transition-state theory on r2SCAN+rVV10 predicts that the reaction HfCpCl3 → Hf(C5H5)Cl2* + Cl* (HfCpCl3 = trichloro(cyclopentadienyl)hafnium) at a full inhibitor layer of butanethiol (bound by BuSH → C4H9S* + ½ H2; 5.7 per nm²), less one molecule per cell, on clean Ru(0001) (surface cell area 1.57 nm², p = 10 Pa) (remark: not checked against measurements; from a constrained structure, not a true saddle; the inhibitors move aside, over an unknown barrier; the product can fall back, so it assumes a further step that takes 1 s; the top may be a constrained point on the way into the layer; with estimated vibrations) has a log10 of the net rate per site in s⁻¹, ignoring competing reactions (150 °C) of -13.4, a log10 of the net rate per site in s⁻¹, ignoring competing reactions (250 °C) of -13.6 and a log10 of the net rate per site in s⁻¹, ignoring competing reactions (350 °C) of -13.8.
ωB97X-D3(BJ) gives gaseous GeH3(NHMe)⁺ (doublet, cation of: (methylamino)germane) a zero-point energy of 2.082 eV.
r2SCAN with semicore states predicts that an O atom (bonded to 1 Ga and 3 Zn at 1.78 to 2.38 Å) in amorphous In-Ga-Zn oxide (In:Ga:Zn = 1:1:4) (defect-free, quenched sample 3) (remark: such values missed their lab check; a learned potential made the glass) has a quadrupole coupling C_Q of ¹⁷O of -4.48 MHz.
HSE06 on r2SCAN+rVV10 geometries gives In-substituted wurtzite AlN (33.3% cation-site substitution) ((0001) thin film, -1% epitaxial strain, one Al32In16N48 SQS supercell, lowest unconstrained path found for ferroelectric switching of 48 f.u.) a computed band gap (at the transition state) of 2.9 eV.
ωB97M-V//ωB97X-D3(BJ) gives the unimolecular decomposition of the free CFI cation to F + CI⁺ (remark: not checked against measurements) a dissociation energy at 0 K of 4.26 eV.
DFT (PBEsol) gives YMg4Cu in Cmmm (r2SCAN structure, axes c < a < b) a mean Fermi velocity of 4.84 ×10⁵ m/s.
ωB97M-V/SMD//B3LYP-D4 with no outer waters gives the aqueous conversion of [Ce(C3H3O4)(OH)(H2O)6]²⁺ (square antiprismatic, singlet, ligand bound by 1 carboxyl O, protonated at carboxyl O) to [Ce(C3H3O4)(OH)(H2O)5]²⁺ (pentagonal bipyramidal, singlet, ligand bound by 1 carboxyl O, protonated at carboxyl O) (balanced by liquid water; ligand, in any protonation state: malonate) (remark: not checked against measurements) a standard Gibbs energy change at 25 °C of 13.0 kJ/mol.
DFT (PBEsol) gives Y_Mg in magnesium monoxide in Fm-3m, no. 225 (q = +1) a distance from Y to O (the 6 nearest O) of 2.18 Å and a stretching force constant between Y and O (the 6 nearest O) of 6.3 eV/Å².